Calculated properties

Crystal  Symmetry  Theory  r2SCAN saturation magnetization μ_0M_s [T]
Gd4 Te7  P4̄m2  r²SCAN  0.95